compound & system & method & remark & result \\
\hline
CHC(ads) on Cu(111) & 0.9 nm² surface supercell & RPBE//rev-vdW-DF2 & - & E_form per adsorbate (mean, 13.3 nm⁻², reference states CH4(g), H2(g)) 5.74 eV \\
N-adatom-covered hexagonal MoSi2(10-11) (Si-terminated) & 1.07 nm² surface supercell & rev-vdW-DF2 & not checked against measurements; the surface itself rearranges; lies above a mixture of thinner and denser layers in rev-vdW-DF2 & mean formation energy per adsorbate at 5.6 per nm², against N2(g) -0.67 eV; mean formation energy per adsorbate at 7.5 per nm², against N2(g) -0.76 eV; mean formation energy per adsorbate at 9.4 per nm², against N2(g) -0.90 eV; mean formation energy per adsorbate at 11.2 per nm², against N2(g) -0.93 eV; mean formation energy per adsorbate at 13.1 per nm², against N2(g) -0.98 eV \\
an adlayer of CHC on Si-terminated PtSi(011) (axes b < a < c) & 1.58 nm² cell & optB88-vdW//rev-vdW-DF2 & not checked against measurements; the surface itself rearranges; at best metastable in rev-vdW-DF2; a forced packing, past saturation & E_form per adsorbate (mean, 11.4 nm⁻², reference states CH4(g), H2(g)) 4.31 eV \\
tetragonal WSi2(112) slab with Si termination and an OH adsorbate layer & 1.24 nm² surface supercell & RPBE//rev-vdW-DF2 & not checked against measurements & E_form per adsorbate (mean, 0.8 nm⁻², reference states H2O(g), H2(g)) -1.14 eV; E_form per adsorbate (mean, 2.4 nm⁻², reference states H2O(g), H2(g)) -1.13 eV; E_form per adsorbate (mean, 4.8 nm⁻², reference states H2O(g), H2(g)) -1.11 eV \\